Q: What does RPBE at r²SCAN's lattice give for a B-vacancy complex in diamond cubic silicon (Fd-3m) (charge +1, C3v symmetry)?
A: The ⟨d(B–Si)⟩ (defect B, 3 neighbors, 64-site cell, 1 k-point) is 2.039 Å.